Au<sub>3</sub>PS<sub>3</sub> (R3c), neutral phosphorus vacancy (V<sub>P</sub>), periodic cell with 28 atoms; DFT (PBE) (remark: doubtful: the moment doesn't fit the electron count, so bands are partly filled on this k-mesh); computed largest E<sub>g</sub> near the Fermi energy: 1.076 eV; computed E<sub>gap</sub> (HOMO-LUMO): 0.000 eV
lanthanum hexaboride (Pm-3m); DFT (PBE); ΔH<sub>f</sub>: -0.56 eV per atom [observed: formation enthalpy = -400.4 kJ/mol (298 K, solution calorimetry in Pt)]
Cd<sub>2</sub>GeLi<sub>4</sub>O<sub>8</sub>Si (Pm); HSE06@PBE; computed VBM–CBM gap: 4.31 eV
Ga2B4GeP5 (P3m1), far pair; DFT (PBEsol); lattice parameter a: 6.730 Å; cell length c: 8.710 Å; shortest Ge–Ge distance: 4.604 Å
AlC<sub>2</sub>V (R3m), (11-20) face, thickness t = 9.8 Å; DFT (PBE); E<sub>vac</sub> − E<sub>CBM</sub>: 3.85 eV
C<sub>5</sub>Ti<sub>8</sub> (R-3m), nitrogen substituting for carbon (N<sub>C</sub>) (site 2 of 3), sublattice concentration 1/10; DFT (PBEsol); electronic density of states near the Fermi level (within about 0.4 eV): 0.485 states/eV per atom
Co<sub>2</sub>Mo<sub>2</sub>Si<sub>3</sub>Ti (Cmcm); DFT (PBE); Mo–neighbour distance averaged over the 15 closest atoms: 2.862 Å
B1 magnesia, (001) face, thickness t = 6.3 Å; PET-OMat-S+D3(BJ) (machine-learned potential); surface formation energy: 1.36 J m⁻² [observed: surface energy = 1.2 J/m² ((001) face, extrapolated to 0 K, cleavage or contact angle)]
O<sub>4</sub>VW (P2<sub>1</sub>); DFT (PBEsol); atomic volume: 10.3 Å³/atom
Ga2AlP2Sb (I-4m2), (100) surface, 4.1 Å film; DFT (PBE); surface formation energy: 0.49 J m⁻²
HZO (P2<sub>1</sub>), (001) face, thickness t = 5.3 Å; PET-OMat-S+D3(BJ) (machine-learned potential); surface formation energy: 2.41 J m⁻²
HfTiRuCu (P4mm), (110) surface, 8.8 Å film; DFT (PBE); electronic density of states near the Fermi level (within about 0.2 eV): 0.897 states/eV per atom
Sn<sub>2</sub>V (Fddd); DFT (PBEsol); computed VBM–CBM gap: 0.00 eV
Hf2Zr4CN5 (P3m1); DFT (PBEsol); electronic density of states near the Fermi level (within about 0.4 eV): 0.280 states/eV per atom
3C-SiC (F-43m), neutral He interstitial, 54-atom cell; DFT (r2SCAN); largest atomic shift in the host crystal: 0.052 Å
HfTiO4 (Pmc21), (110) surface, 3.6 Å film; DFT (PBEsol); ionization energy: 7.47 eV